At the r2SCAN meta-GGA level, the (001) surface of Sc2RuZn2 [I4/mmm] (ending in Zn over Zn) shows a work function Φ of 4.11 eV.